amorphous gallium-zinc oxide (1:1 Ga:Zn), O atom (bonded to 2 Ga and 1 Zn; 2.96 Å from the defect) at an O vacancy (charge 0; the missing O was bonded to 1 Ga and 3 Zn; nearest metals Zn at 1.6 Å, Ga at 1.6 Å, Zn at 1.8 Å, Ga at 3.0 Å and Zn at 3.0 Å) by HSE06 on r2SCAN geometries (remark: such values missed their lab check; a learned potential made the glass) → C_Q(¹⁷O) 6.42 MHz